| crystal | space group | system | theory | CBM depth below vacuum [eV] |
|---|---|---|---|---|
| tetragonal Si₇C | I4̄2m | (100) surface plane, 7.8 Å slab | TASK | 4.7 |
| orthorhombic ScAuSnS₂Se | Cmcm | (010) surface plane, 21.0 Å slab | DFT-r2SCAN | 4.0 |